DFT results

PBE+D3(BJ) gives a 2D form of InGaSSe in R3m (2 layers) (remark: doubtful) an electron affinity of 4.03 eV. vdW-DF2 predicts that a sheet of Ga2TeSe (remark: doubtful) has an electron affinity of 3.69 eV. revPBE gives the (100) surface plane of m-ZrO2 (10.1 Å film) an electron affinity of 3.41 eV. Experimentally, ZrO2 (phase not stated) has an electron affinity of 2.4 eV. PBEsol gives the (11-20) surface of wurtzite GaAs in P63mc (10.0 Å film) an electron affinity of 3.94 eV. When GaAs (cubic, F-43m) is measured, the electron affinity is 4.07 eV. HSE06@PBE gives a 2D form of MoSeS (remark: doubtful) an electron affinity of 3.53 eV. PBE gives the (11-20) surface plane of InGa2AsSb2 in P3m1 (8.8 Å film) an electron affinity of 3.96 eV. HSE06 predicts that the (110) surface of zinc-blende GaP in F-43m (15.4 Å film) has an electron affinity of 4.03 eV. As measured, it has an electron affinity of 3.45 eV (single crystal, (110) face, cleaved surface, approximate preliminary value, photoemission). PBEsol predicts that a 2D form of Cr3AlO4Cl4 has an electron affinity of 4.73 eV. r2SCAN gives the (110) surface of zinc-blende SiGe in F-43m (9.8 Å film, hydrogen-capped) an electron affinity of 3.35 eV. HSE06@PBE predicts that the (110) surface plane of GaAlN2 in P4/mmm (16.6 Å film) has an electron affinity of 3.11 eV. PBE+D3(BJ) gives the (010) surface plane of Mg3Zn2O5 in Immm (8.6 Å film) an electron affinity of 2.82 eV. PBE+D3 gives the (100) surface plane of AgCuAs2S2 in Pmn2_1 (5.8 Å film) an electron affinity of 4.00 eV. PBEsol predicts that a 2D form of SnGeS2Se2 in Pm (2 layers) (remark: doubtful) has an electron affinity of 6.00 eV. PBEsol gives a 2D form of Sn4S2TeSe an electron affinity of 3.61 eV. LDA gives a 2D form of 2H-WSSe (1 layer) (remark: doubtful) an electron affinity of 3.65 eV. vdW-DF2 gives the (001) surface plane of scheelite LuVO4 (11.0 Å film) an electron affinity of 5.11 eV.